According to r2SCAN meta-GGA, Si on In's site next to Zn on Ga's site in CuAu-I ordered InGaAs2 (space group P-4m2) (In and Ga in alternate (001) planes (the real alloy is mostly random), charge 0) (remark: such values missed their lab check; one k-point can split like atoms by about 0.3 eV) has an initial-state As 3d binding-energy shift from the perfect crystal (one atom 1.3 Å from the defect's centre) of 0.14 eV, an initial-state As 3d binding-energy shift from the perfect crystal (one atom 3.1 Å from the defect's centre) of 0.40 eV, an initial-state As 3d binding-energy shift from the perfect crystal (one atom 3.2 Å from the defect's centre, the lower in value of 2 sorts there) of -0.29 eV, an initial-state As 3d binding-energy shift from the perfect crystal (one atom 3.2 Å from the defect's centre, the higher in value of 2 sorts there) of 0.42 eV, an initial-state As 3d binding-energy shift from the perfect crystal (one atom 3.3 Å from the defect's centre) of -0.32 eV and an initial-state As 3d binding-energy shift from the perfect crystal (one atom 4.3 Å from the defect's centre, the lower in value of 2 sorts there) of -0.30 eV.